DFT results

crystal  system  method  remark  H − H(separated reactants) at 298 K [kJ/mol]
the reactant complex of the gas-phase protolysis ZrCl4 + CH3OH → Zr(CH3O)Cl3 + HCl  singlet  PBE0-D3(BJ)//ωB97X-D3(BJ)  not checked against measurements  -71.8
pre-reaction complex of the gas-phase protolysis Ga(CH3)3 + HCOOH → Ga(HCOO)(CH3)2 + CH4  spin multiplicity 1  PBE0-D3(BJ)//ωB97X-D3(BJ)  not checked against measurements  -48.5
product complex for the gas-phase abstraction reaction MoCl4 + SiH3 → MoCl3 + SiH3Cl  quartet spin state  r²SCAN-D4//ωB97X-D3(BJ)  not checked against measurements  -104.6
the product complex of the gas-phase ligand exchange AlF3 + SiH2I2 → AlF2I + SiH2FI  singlet  PW6B95-D3(BJ)//ωB97X-D3(BJ)  not checked against measurements  -81.8
exit-channel complex of the gas-phase BCl3 + Al(C2H5)3 → BCl2CH2CH3 + Al(C2H5)2Cl ligand exchange  spin multiplicity 1  r²SCAN-D4//ωB97X-D3(BJ)  not checked against measurements  -174.4
pre-reactive complex in the gas-phase reaction of TiF4 with (CH3)3CNH2 forming Ti((CH3)3CNH)F3 and HF  spin multiplicity 1  PW6B95-D3(BJ)//ωB97X-D3(BJ)  not checked against measurements  -82.7
product complex of the gas-phase protolysis IrF6 + HN(CH3)2 → Ir(N(CH3)2)F5 + HF  quartet spin state  r²SCAN-D4//ωB97X-D3(BJ)  not checked against measurements; strong spin-orbit coupling is left out  -157.8
reactant complex of the gas-phase ligand exchange Ir(acac)(CO)2 + BH3 → IrH(CO)2 + BH2OC(CH3)(CHC(CH3)(O))  singlet; acac: acetylacetonate  PBE0-D3(BJ)//ωB97X-D3(BJ)  not checked against measurements  -63.2
an intermediate of the gas-phase ligand exchange Al(C2H5)3 + BH3 → AlH(C2H5)2 + BH2CH2CH3  singlet, with both the old and the new bonds  ωB97M-V//ωB97X-D3(BJ)  not checked against measurements  -145.2
an intermediate of the gas-phase insertion RhH(CO)4 + SiH2 → Rh(SiH3)(CO)4  singlet, with both the old and the new bonds  r²SCAN-D4//ωB97X-D3(BJ)  not checked against measurements  -95.8
reactant complex of the gas-phase protolysis WH2Cp2 + HCOOH → WH2(HCOO)Cp + CpH  spin multiplicity 1  r²SCAN-D4//ωB97X-D3(BJ)  not checked against measurements  -40.5
product complex of the gas-phase ligand exchange Sn(N(CH3)2)4 + AlH3 → SnH(N(CH3)2)3 + AlH2(N(CH3)2)  spin multiplicity 1  r²SCAN-D4//ωB97X-D3(BJ)  not checked against measurements  -247.8
reactant complex of the gas-phase ligand exchange Pt(MeCp)(CH3)3 + AlH(CH3)2 → PtH(MeCp)(CH3)2 + Al(CH3)3  spin multiplicity 1  ωB97M-V//ωB97X-D3(BJ)  not checked against measurements  -60.5
an intermediate of the gas-phase ligand exchange Al(CH3)2Cl + Al(C2H5)3 → Al(C2H5)(CH3)2 + Al(C2H5)2Cl  singlet, with both the old and the new bonds  ωB97M-V//ωB97X-D3(BJ)  not checked against measurements  -100.4
the reactant complex of the gas-phase ligand exchange Nb(CH3)3Cl2 + AlCl3 → Nb(CH3)2Cl3 + Al(CH3)Cl2  singlet  r²SCAN-D4//ωB97X-D3(BJ)  not checked against measurements  -64.1
gas-phase MoOCl4·Si(NH2)(OSiH3)3 reactant adduct prior to conversion into Mo(OSi(OSiH3)3)(NH2)Cl4  singlet; second reactant: a molecular model of an amino group on oxide; surface modeled: silicon oxynitride  r²SCAN-D4//ωB97X-D3(BJ)  not checked against measurements  -53.8